Simulation summary

Co2FeAl4 (I4mm, tetragonal) / DFT-r2SCAN / E_f -0.24 eV per atom
ScYO3 (R-3, rhombohedral) / DFT-PBEsol / E_f -3.59 eV per atom
NbAg3 (P4/nmm, tetragonal) / DFT-r2SCAN / E_f 0.06 eV per atom
Cd4Sb2S (I4/mmm, tetragonal) / DFT-HSE06 / E_f 0.03 eV per atom